Relaxed structures from a DFT study of these cases:
- an O vacancy with added 2 H near the interface of amorphous HfO2 on amorphous InGa3Zn2O8
- an O vacancy near the interface of amorphous HfO2 on amorphous InGa3Zn2O8

They can include metastable forms and reference structures, such as a clean host or a free molecule. Learned potentials proposed many of the starting structures, and made any amorphous part.

A periodic cell (Ga30H2Hf40In10O159Zn20, charge +4), relaxed in r2SCAN:
261
Lattice="11 0 0 0 11 0 0 0 25.96" pbc="T T T"
O 6.319 8.398 0.008
Ga 0.862 4.862 0.225
O 0.611 1.325 0.349
Ga 1.826 9.352 0.541
O 4.511 5.749 0.727
O 4.273 10.982 0.665
O 0.612 7.994 0.785
O 3.462 8.46 0.924
Zn 4.765 1.886 0.991
O 10.267 5.832 0.952
In 9.724 2.436 1.072
O 7.692 9.963 1.349
Zn 7.272 0.853 1.728
O 1.83 5.509 1.717
O 7.191 5.872 1.705
Zn 7.1 7.972 1.792
In 9.783 9.834 1.837
O 1.02 10.354 1.911
Ga 1.393 1.291 2.1
O 6.226 2.604 2.135
Zn 5.739 4.564 2.087
Ga 4.506 9.757 2.096
O 3.15 2.012 2.168
Ga 0.499 6.783 2.287
O 9.081 7.791 2.312
O 0.601 3.036 2.359
O 9.341 0.867 2.465
O 8.908 3.709 2.548
Ga 8.903 5.585 2.514
In 3.459 6.763 2.467
Zn 2.631 3.826 2.691
O 5.245 8.053 2.852
O 5.761 0.037 2.984
O 1.684 7.859 3.199
O 4.256 4.864 3.36
O 3.339 10.137 3.475
Zn 7.576 2.829 3.602
O 10.58 5.789 3.572
Zn 4.037 0.985 3.674
Ga 1.49 9.676 3.709
Ga 0.178 4.06 3.869
O 1.172 0.739 4.041
O 10.322 9.634 4.012
O 8.153 6.043 4.269
Ga 6.758 10.6 4.439
In 10.089 0.788 4.482
In 9.096 7.914 4.464
O 1.903 4.257 4.587
Ga 5.509 7.82 4.685
O 7.134 8.842 4.686
O 3.487 6.863 4.83
O 8.025 0.93 4.914
O 10.264 2.923 5
O 6.634 3.51 5.082
Ga 3.496 5.015 5.131
O 3.679 1.895 5.272
Ga 7.217 5.15 5.522
O 1.661 9.396 5.604
O 5.875 6.371 5.722
O 5.893 0.173 5.971
In 1.914 1.133 6.004
Ga 2.786 8.052 6.006
Zn 5.093 2.823 6.079
O 4.6 8.628 6.329
O 9.76 7.852 6.444
O 10.823 0.302 6.571
Zn 10.999 9.308 6.617
Ga 7.462 1.056 6.723
Ga 10.495 3.316 6.76
O 4.115 4.459 6.816
Ga 4.762 10.309 7.081
O 10.502 5.08 7.199
O 1.106 2.599 7.317
O 7.898 5.149 7.275
Zn 5.653 7.184 7.412
O 3.093 -0.001 7.457
O 6.301 2.27 7.529
O 9.113 2.26 7.521
Ga 9.102 6.559 7.569
O 2.115 7.42 7.622
O 8.306 10.717 7.783
Zn 0.997 5.891 7.856
Ga 9.913 0.607 8.199
O 7.396 7.567 8.244
In 7.736 3.512 8.595
O 0.429 9.723 8.633
O 5.757 10.255 8.63
Ga 4.275 4.588 8.68
Ga 7.462 9.347 8.82
Ga 2.214 10.247 8.891
Zn 1.904 2.521 8.967
O 4.607 6.545 8.961
Zn 5.441 1.364 9.072
O 10.214 6.819 9.14
O 3.877 2.845 9.263
O 2.364 5.38 9.318
Ga 2.856 7.318 9.368
O 6.077 4.478 9.7
O 3.437 9.076 9.658
O 7.181 1.845 9.906
Ga 10.708 8.573 9.903
O 1.943 0.679 9.972
O 9.903 1.029 10.052
O 8.963 9.273 10.064
In 6.402 6.544 10.216
O 8.914 4.04 10.329
O 6.484 8.733 10.539
Ga 9.571 5.753 10.557
O 1.311 7.657 10.594
Ga 4.912 9.781 10.675
O 4.899 0.611 10.781
O 1.566 3.048 10.836
Ga 1.666 4.852 10.949
Ga 8.259 0.858 10.966
Zn 0.455 0.408 11.128
In 3.334 1.856 11.21
Zn 6.613 3.228 11.241
O 8.245 6.777 11.176
O 10.957 5.104 11.6
Ga 8.07 8.694 11.653
O 0.005 9.589 11.796
In 9.933 3.052 11.997
O 5.517 6.288 12.112
O 4.801 3.34 12.283
O 8.05 10.617 12.293
O 7.867 2.172 12.422
O 2.503 5.683 12.351
Ga 1.056 8.153 12.395
O 4.696 9.313 12.44
Ga 4.226 5.174 12.628
O 10.814 1.3 12.792
O 2.795 0.845 12.916
H 5.002 2.773 13.078
Zn 5.835 7.956 13.21
O 10.751 7.232 13.287
O 7.755 8.189 13.385
Zn 10.003 10.391 13.352
Zn 3.504 10.138 13.61
O 1.198 3.465 13.673
O 9.554 4.217 13.672
O 2.301 8.418 13.724
Hf 0.283 5.293 13.762
Hf 7.328 0.851 14.105
H 6.943 5.187 14.132
Hf 1.457 1.598 14.166
O 4.212 5.305 14.474
O 5.646 2.025 14.631
Zn 9.069 7.47 14.57
O 6.934 4.667 14.947
Hf 3.209 7.115 14.909
O 8.718 10.643 14.891
O 0.308 10.665 14.871
O 5.034 7.936 14.989
O 1.614 5.85 15.234
O 5.996 10.599 15.223
O 8.495 2.13 15.251
Hf 4.96 3.74 15.429
O 9.975 5.878 15.436
O 2.919 10.726 15.412
O 3.227 2.619 15.622
Hf 8.879 4.105 15.655
O 0.629 1.81 16.019
Hf 9.857 0.821 16.132
O 7.973 7.818 16.218
Hf 4.558 0.627 16.311
Hf 6.229 8.868 16.42
Hf 1.284 9.607 16.379
O 2.642 7.959 16.612
O 10.868 8.033 16.695
O 10.784 4.015 16.886
Hf 0.465 6.066 16.933
Hf 1.804 2.947 17.25
O 5.301 4.181 17.261
O 8.156 4.505 17.439
O 4.763 9.921 17.54
O 10.316 10.383 17.501
O 5.933 1.329 17.637
O 5.437 7.373 17.656
Hf 9.103 8.535 17.825
O 9.409 1.83 17.881
O 2.015 4.884 17.906
O 7.477 9.807 17.901
O 3.423 1.882 18.017
O 2.099 10.266 17.98
Hf 6.711 5.783 18.098
Hf 3.602 8.221 18.499
O 0.921 1.91 18.735
O 10.65 5.821 18.797
O 8.14 6.985 18.81
Hf 5.245 2.877 18.937
Hf 10.029 3.68 18.873
O 1.645 7.684 19.073
Hf 6.542 0.123 19.336
Hf 10.147 0.52 19.291
Hf 2.707 0.56 19.488
O 6.025 4.824 19.62
O 3.774 6.476 19.623
O 10.093 8.485 19.588
O 6.956 2.18 19.845
Hf 1.742 5.752 19.881
O 4.698 1.008 20.041
O 8.712 4.569 20.052
O 3.446 9.552 20.067
O 8.445 10.88 20.161
O 0.615 4.037 20.28
O 0.798 10.838 20.261
O 9.826 2.179 20.477
O 4.131 3.48 20.498
Hf 9.439 6.493 20.47
Hf 0.857 8.829 20.639
O 6.212 9.838 20.939
O 2.362 1.704 21.196
Hf 4.667 5.368 21.272
O 0.364 6.814 21.268
Hf 7.648 3.356 21.383
O 8.123 7.713 21.395
Hf 0.545 2.413 21.546
O 2.595 5.617 21.714
Hf 4.418 9.105 21.901
Hf 8.146 9.666 21.874
O 5.306 7.229 21.994
O 10.295 9.512 21.986
Hf 4.21 2.087 22.115
O 6.584 4.926 22.072
O 2.322 8.454 22.101
O 9.081 5.561 22.351
O 4.228 0.017 22.536
O 6.232 2.204 22.517
O 8.701 2.836 23.009
O 4.206 4.045 22.954
Hf 7.234 6.689 22.96
O 0.477 3.558 23.134
Hf 1.642 6.783 23.108
O 0.423 0.997 23.215
O 7.212 8.736 23.514
O 8.703 10.787 23.534
Hf 10.708 10.207 23.813
Hf 9.627 4.442 23.948
O 0.333 8.227 23.959
O 4.29 8.954 24.023
O 3.174 1.752 24.053
Hf 7.104 2.211 24.444
O 3.123 6.398 24.392
O 0.324 5.815 24.523
O 5.815 6.006 24.483
O 8.56 6.469 24.648
Hf 3.915 10.885 24.581
O 6.061 0.328 24.688
Hf 1.257 2.225 24.666
Hf 4.137 4.514 24.872
O 1.898 10.296 24.933
O 8.042 3.905 25.16
Hf 7.503 10 25.183
O 5.416 3.017 25.417
Hf 10.211 7.382 25.412
Hf 4.655 7.491 25.373
O 10.682 3.508 25.529
O 2.326 3.85 25.507
O 9.626 9.422 25.542
Zn 7.207 5.499 25.811
O 8.202 1.239 25.889

A periodic cell (Ga30H2Hf40In10O159Zn20, charge +4), relaxed in r2SCAN:
261
Lattice="11 0 0 0 11 0 0 0 25.96" pbc="T T T"
O 6.311 8.394 0.012
Ga 0.858 4.848 0.232
O 0.614 1.329 0.344
Ga 1.828 9.351 0.541
O 4.512 5.743 0.736
O 4.283 10.985 0.67
O 0.597 8.009 0.796
O 3.465 8.46 0.929
Zn 4.77 1.889 0.986
O 10.273 5.831 0.957
In 9.717 2.438 1.067
O 7.696 9.958 1.348
Zn 7.276 0.85 1.732
O 1.839 5.516 1.715
O 7.2 5.879 1.707
Zn 7.107 7.975 1.789
In 9.791 9.835 1.829
O 1.034 10.365 1.91
Ga 1.404 1.306 2.086
O 6.223 2.616 2.145
Zn 5.735 4.576 2.069
Ga 4.518 9.764 2.1
O 3.161 2.026 2.169
O 0.61 3.053 2.347
Ga 0.512 6.79 2.287
O 9.086 7.796 2.321
O 9.348 0.868 2.46
O 8.914 3.717 2.549
Ga 8.912 5.595 2.519
In 3.47 6.771 2.471
Zn 2.649 3.841 2.69
O 5.259 8.063 2.858
O 5.782 0.046 3
O 1.699 7.865 3.207
O 4.272 4.881 3.373
O 3.354 10.153 3.479
Zn 7.569 2.86 3.6
O 10.592 5.801 3.574
Zn 4.058 1.005 3.67
Ga 1.504 9.69 3.701
Ga 0.195 4.073 3.861
O 1.188 0.763 4.031
O 10.343 9.649 4.011
O 8.167 6.054 4.283
In 10.11 0.808 4.472
In 9.111 7.931 4.466
Ga 6.78 10.626 4.462
O 1.921 4.268 4.587
Ga 5.534 7.832 4.687
O 7.15 8.864 4.707
O 8.059 0.946 4.928
O 3.51 6.883 4.852
O 10.283 2.944 5
O 6.681 3.508 5.13
Ga 3.511 5.029 5.139
O 3.714 1.907 5.281
Ga 7.242 5.164 5.548
O 1.687 9.436 5.601
O 5.899 6.391 5.739
O 5.932 0.229 5.995
In 1.936 1.146 5.988
Ga 2.82 8.099 6.005
Zn 5.128 2.823 6.112
O 4.633 8.672 6.332
O 9.788 7.886 6.444
O 10.856 0.327 6.575
Zn 0.024 9.341 6.615
Ga 7.516 1.113 6.737
Ga 10.529 3.359 6.752
O 4.138 4.463 6.825
Ga 4.795 10.354 7.087
O 10.537 5.127 7.179
O 1.136 2.626 7.293
O 7.923 5.186 7.307
Zn 5.703 7.243 7.411
O 3.121 0.035 7.463
O 9.159 2.292 7.533
O 6.352 2.306 7.589
Ga 9.127 6.599 7.572
O 2.14 7.504 7.634
Zn 1.01 5.975 7.843
O 8.346 10.777 7.819
Ga 9.973 0.64 8.218
O 7.433 7.626 8.253
In 7.821 3.55 8.647
O 5.785 10.305 8.642
Ga 4.304 4.646 8.678
O 0.45 9.771 8.661
Ga 7.492 9.406 8.838
Zn 1.969 2.593 8.919
Ga 2.242 10.297 8.899
O 4.652 6.595 8.959
Zn 5.527 1.371 9.105
O 10.244 6.862 9.135
O 3.897 2.923 9.328
O 2.41 5.437 9.266
Ga 2.904 7.38 9.365
O 6.134 4.521 9.716
O 3.459 9.139 9.704
Ga 10.726 8.594 9.914
O 1.937 0.752 9.955
O 7.252 1.91 9.998
O 10.005 1.085 10.088
O 8.987 9.34 10.084
In 6.439 6.597 10.222
O 9.162 4.015 10.266
O 6.511 8.786 10.549
Ga 9.612 5.771 10.557
O 1.345 7.661 10.596
Ga 4.943 9.833 10.727
O 4.907 0.671 10.793
O 1.526 3.18 10.773
Ga 1.754 5.018 10.932
Ga 8.388 0.967 11.026
Zn 0.546 0.294 11.19
In 3.305 1.882 11.217
Zn 6.47 3.253 11.229
O 8.291 6.811 11.16
O 0.05 5.259 11.611
Ga 8.097 8.739 11.651
In 10.541 3.063 11.763
O 10.982 9.524 11.814
O 5.563 6.343 12.102
O 4.742 3.324 12.325
O 2.647 5.774 12.302
O 8.034 10.74 12.316
Ga 1.04 8.086 12.415
O 4.784 9.399 12.502
O 7.659 2.307 12.569
Ga 4.325 5.209 12.675
O 2.677 0.771 12.829
O 10.813 1.24 12.773
H 8.252 2.989 12.991
H 4.961 2.74 13.099
O 10.722 7.209 13.343
Zn 5.864 7.954 13.252
O 7.783 8.276 13.379
Zn 10.018 10.402 13.389
O 1.147 3.439 13.505
O 9.496 4.008 13.507
Zn 3.466 10.114 13.613
O 2.292 8.404 13.716
Hf 0.145 5.244 13.788
Hf 7.234 0.691 14.182
Hf 1.539 1.622 14.242
O 4.141 5.267 14.502
Zn 9.037 7.46 14.59
O 5.502 1.869 14.721
O 6.787 4.467 14.888
Hf 3.159 7.06 14.903
O 8.712 10.569 14.921
O 0.318 10.664 14.887
O 4.989 7.887 14.99
O 1.531 5.801 15.186
O 8.384 2.041 15.262
O 5.982 10.49 15.272
Hf 5 3.722 15.417
O 9.868 5.743 15.388
O 2.891 10.728 15.399
O 3.059 2.616 15.531
Hf 8.576 4.077 15.47
O 0.551 1.845 15.992
Hf 9.828 0.814 16.13
O 7.931 7.737 16.224
Hf 4.526 0.585 16.342
Hf 1.233 9.555 16.38
Hf 6.184 8.771 16.461
O 2.595 7.905 16.604
O 10.808 7.973 16.644
Hf 0.428 5.99 16.93
O 10.855 3.988 16.954
Hf 1.768 2.95 17.244
O 5.258 4.126 17.275
O 8.197 4.431 17.41
O 10.312 10.346 17.483
O 4.734 9.851 17.559
O 5.938 1.263 17.652
O 5.406 7.281 17.672
Hf 9.085 8.492 17.818
O 3.434 1.833 17.95
O 9.385 1.778 17.883
O 2.036 4.91 17.887
O 7.453 9.745 17.909
O 2.092 10.207 17.965
Hf 6.722 5.711 18.086
Hf 3.564 8.184 18.499
O 0.953 1.811 18.704
Hf 9.937 3.654 18.81
O 10.617 5.825 18.794
O 8.117 6.947 18.805
Hf 5.226 2.832 18.933
O 1.615 7.663 19.076
Hf 6.531 0.085 19.337
Hf 10.141 0.475 19.288
Hf 2.675 0.534 19.46
O 6.013 4.785 19.616
O 3.745 6.457 19.644
O 10.07 8.475 19.581
O 6.939 2.15 19.849
Hf 1.713 5.725 19.872
O 4.668 0.98 20.032
O 8.674 4.559 20.046
O 3.415 9.518 20.07
O 0.597 3.998 20.211
O 8.43 10.851 20.159
O 0.789 10.798 20.262
O 9.817 2.148 20.447
O 4.108 3.456 20.487
Hf 9.417 6.472 20.465
Hf 0.844 8.797 20.642
O 6.193 9.815 20.949
O 2.338 1.681 21.181
Hf 4.642 5.348 21.261
O 0.341 6.788 21.271
Hf 7.617 3.343 21.378
O 8.1 7.696 21.389
Hf 0.527 2.414 21.514
O 2.563 5.578 21.712
Hf 4.397 9.084 21.896
Hf 8.13 9.647 21.875
O 5.283 7.208 22
O 10.276 9.488 21.987
Hf 4.185 2.063 22.102
O 6.559 4.913 22.072
O 2.307 8.425 22.106
O 9.058 5.545 22.347
O 6.208 2.19 22.516
O 4.209 10.999 22.535
O 4.186 4.026 22.948
O 8.68 2.826 23
Hf 7.216 6.674 22.956
O 0.456 3.551 23.113
Hf 1.631 6.756 23.105
O 0.407 0.987 23.208
O 7.205 8.719 23.519
O 8.691 10.776 23.532
Hf 10.697 10.196 23.803
Hf 9.616 4.431 23.938
O 3.163 1.74 24.047
O 0.332 8.216 23.963
O 4.281 8.944 24.025
Hf 7.095 2.201 24.436
O 3.118 6.385 24.393
O 0.315 5.803 24.525
O 5.809 5.994 24.489
Hf 1.245 2.218 24.648
O 8.557 6.463 24.645
Hf 3.912 10.877 24.578
O 6.057 0.318 24.683
Hf 4.129 4.504 24.86
O 1.899 10.29 24.935
O 8.034 3.896 25.156
Hf 7.498 9.99 25.181
O 5.411 3.01 25.414
Hf 10.209 7.373 25.41
Hf 4.65 7.483 25.372
O 10.674 3.503 25.522
O 2.318 3.842 25.501
O 9.621 9.415 25.538
Zn 7.211 5.494 25.812
O 8.192 1.238 25.893

A periodic cell (Ga30H2Hf40In10O159Zn20, charge +4), relaxed in r2SCAN:
261
Lattice="11 0 0 0 11 0 0 0 25.96" pbc="T T T"
O 6.334 8.374 0.001
Ga 0.872 4.85 0.229
O 0.623 1.334 0.358
Ga 1.835 9.356 0.545
O 4.525 5.74 0.724
O 4.296 10.986 0.671
O 0.612 8.007 0.793
O 3.473 8.46 0.918
Zn 4.773 1.891 0.993
O 10.282 5.835 0.958
In 9.726 2.439 1.076
O 7.698 9.956 1.346
Zn 7.282 0.849 1.739
O 1.846 5.52 1.713
O 7.217 5.881 1.705
Zn 7.123 7.975 1.787
In 9.79 9.838 1.839
O 1.033 10.369 1.918
Zn 5.745 4.579 2.046
Ga 1.406 1.309 2.101
O 6.231 2.619 2.143
Ga 4.526 9.769 2.099
O 3.165 2.022 2.18
Ga 0.514 6.794 2.288
O 9.099 7.798 2.34
O 0.624 3.058 2.371
In 3.474 6.778 2.447
O 9.347 0.871 2.474
Ga 8.923 5.598 2.529
O 8.918 3.719 2.553
Zn 2.649 3.844 2.692
O 5.277 8.071 2.826
O 5.786 0.049 3.013
O 1.695 7.872 3.211
O 4.282 4.875 3.35
O 3.353 10.146 3.477
Zn 7.562 2.878 3.601
O 10.603 5.799 3.578
Zn 4.054 0.995 3.684
Ga 1.493 9.699 3.707
Ga 0.207 4.078 3.884
O 10.336 9.659 4.021
O 1.182 0.77 4.054
O 8.189 6.052 4.299
In 10.104 0.805 4.493
In 9.118 7.936 4.49
Ga 6.777 10.625 4.481
O 1.932 4.315 4.604
Ga 5.536 7.825 4.652
O 7.148 8.86 4.709
O 3.553 6.911 4.792
O 8.059 0.937 4.956
O 10.282 2.945 5.013
Ga 3.554 5.053 5.112
O 6.697 3.507 5.152
O 3.709 1.915 5.282
Ga 7.267 5.166 5.569
O 1.669 9.445 5.6
O 5.897 6.373 5.7
Ga 2.828 8.118 5.94
O 5.921 0.233 6.009
In 1.92 1.201 6.009
Zn 5.117 2.84 6.113
O 4.627 8.702 6.296
O 9.784 7.899 6.474
O 10.852 0.341 6.648
Zn 0.042 9.34 6.673
Ga 7.487 1.134 6.753
Ga 10.477 3.362 6.772
O 4.113 4.478 6.808
Ga 4.763 10.371 7.09
O 10.57 5.142 7.175
O 1.129 2.705 7.291
O 7.95 5.191 7.328
Zn 5.717 7.286 7.34
O 3.092 0.053 7.464
O 2.151 7.428 7.53
O 6.319 2.315 7.603
O 9.113 2.313 7.558
Zn 1.213 5.779 7.627
Ga 9.189 6.577 7.598
O 8.303 10.8 7.857
Ga 9.918 0.676 8.256
O 7.395 7.651 8.258
In 7.742 3.556 8.697
Ga 4.307 4.631 8.672
O 0.478 9.684 8.691
O 5.726 10.322 8.67
O 4.635 6.637 8.834
Zn 1.927 2.626 8.947
Ga 7.469 9.422 8.857
Ga 2.21 10.357 8.919
Zn 5.425 1.412 9.124
O 2.459 5.423 9.233
O 10.125 6.839 9.237
O 3.882 2.887 9.266
Ga 2.908 7.387 9.259
O 6.056 4.559 9.713
O 3.395 9.146 9.693
Ga 10.718 8.541 9.942
O 1.891 0.821 9.953
O 9.951 1.07 10.121
O 7.141 1.946 10.061
In 6.354 6.642 10.124
O 8.971 9.288 10.108
O 9.108 3.97 10.267
Ga 9.445 5.732 10.608
O 1.375 7.483 10.586
O 6.477 8.814 10.555
Ga 4.906 9.868 10.658
O 4.821 0.684 10.837
O 1.499 3.316 10.754
Ga 1.584 5.23 10.848
Ga 8.329 1.034 11.077
Zn 0.571 0.287 11.238
O 8.091 6.73 11.24
In 3.282 2.012 11.283
Zn 6.243 3.184 11.317
O 10.91 5.258 11.613
Ga 8.061 8.693 11.635
In 10.562 3.047 11.758
O 4.907 6.546 11.751
O 0.051 9.456 11.771
H 4.628 7.458 12.023
O 4.574 3.474 12.241
O 7.966 10.755 12.326
Ga 1.079 8 12.415
O 4.641 9.236 12.412
O 2.276 5.763 12.487
O 7.651 2.318 12.602
Ga 4.008 5.159 12.61
O 2.544 0.69 12.725
O 10.756 1.21 12.783
H 8.241 3.028 12.971
O 10.736 7.199 13.367
O 7.868 8.316 13.395
Zn 10.031 10.362 13.377
O 1.187 3.368 13.507
O 9.573 3.996 13.516
Zn 3.356 10.098 13.529
Zn 6.03 8.725 13.627
O 2.298 8.378 13.743
Hf 0.259 5.222 13.762
Hf 7.3 0.738 14.208
Hf 1.587 1.576 14.261
O 4.191 5.311 14.426
Zn 9.109 7.451 14.622
O 6.865 4.442 14.811
O 5.597 1.773 14.885
Hf 3.215 7.058 14.927
O 0.35 10.63 14.879
O 8.753 10.57 14.929
O 5.027 7.89 15.043
O 6.031 10.355 15.143
O 1.605 5.765 15.224
O 8.469 2.047 15.283
Hf 5.067 3.695 15.257
Hf 8.65 4.078 15.437
O 9.951 5.729 15.386
O 2.932 10.725 15.36
O 3.104 2.57 15.491
O 0.602 1.808 16.007
Hf 9.879 0.793 16.138
O 7.959 7.716 16.232
Hf 4.549 0.598 16.336
Hf 1.265 9.535 16.377
O 2.616 7.891 16.627
O 10.839 7.959 16.64
Hf 6.212 8.757 16.556
Hf 0.463 5.97 16.92
O 10.905 3.962 16.954
O 5.307 4.058 17.147
Hf 1.819 2.941 17.232
O 8.252 4.415 17.383
O 10.352 10.323 17.495
O 4.765 9.846 17.566
O 5.988 1.205 17.665
O 5.42 7.253 17.691
Hf 9.129 8.468 17.822
O 3.486 1.797 17.911
O 9.428 1.755 17.896
O 2.069 4.888 17.908
O 7.498 9.728 17.939
O 2.135 10.204 17.95
Hf 6.766 5.684 18.026
Hf 3.574 8.179 18.513
O 1.014 1.817 18.705
Hf 9.972 3.636 18.8
O 10.645 5.815 18.79
O 8.139 6.921 18.794
Hf 5.264 2.825 18.88
O 1.627 7.666 19.09
Hf 10.161 0.456 19.302
Hf 6.558 0.087 19.359
Hf 2.704 0.526 19.453
O 6.006 4.78 19.534
O 3.751 6.455 19.645
O 10.082 8.459 19.592
O 6.963 2.153 19.842
Hf 1.722 5.716 19.871
O 4.694 0.979 20.029
O 8.688 4.535 20.021
O 3.443 9.517 20.076
O 0.606 3.995 20.225
O 0.822 10.782 20.25
O 8.455 10.85 20.182
O 9.85 2.134 20.454
O 4.145 3.441 20.451
Hf 9.43 6.443 20.457
Hf 0.855 8.787 20.659
O 6.215 9.802 20.962
O 2.363 1.673 21.179
Hf 4.656 5.333 21.226
O 0.348 6.774 21.281
Hf 7.657 3.327 21.381
O 8.129 7.676 21.392
Hf 0.556 2.411 21.522
O 2.58 5.563 21.707
Hf 4.419 9.075 21.901
Hf 8.15 9.628 21.881
O 6.572 4.903 22.018
O 5.298 7.193 21.994
O 10.298 9.488 21.991
Hf 4.216 2.055 22.08
O 2.326 8.411 22.107
O 9.058 5.498 22.33
O 6.237 2.182 22.513
O 4.23 10.994 22.533
O 4.209 4.014 22.926
Hf 7.222 6.653 22.941
O 8.705 2.805 23.014
O 0.479 3.545 23.123
Hf 1.647 6.742 23.101
O 0.424 0.982 23.213
O 7.217 8.7 23.515
O 8.705 10.761 23.537
Hf 10.714 10.193 23.811
Hf 9.632 4.422 23.942
O 3.18 1.74 24.044
O 0.353 8.213 23.964
O 4.292 8.941 24.026
Hf 7.111 2.192 24.44
O 3.139 6.373 24.383
O 0.331 5.798 24.524
O 5.826 5.977 24.477
O 8.58 6.452 24.626
Hf 3.928 10.879 24.575
O 6.072 0.308 24.683
Hf 1.264 2.211 24.656
Hf 4.145 4.491 24.839
O 1.908 10.301 24.941
O 8.043 3.895 25.153
Hf 7.509 9.976 25.179
O 5.423 3.002 25.413
Hf 10.224 7.37 25.406
Hf 4.666 7.473 25.365
O 10.688 3.502 25.531
O 2.334 3.841 25.501
O 9.632 9.409 25.544
Zn 7.233 5.502 25.808
O 8.205 1.237 25.9
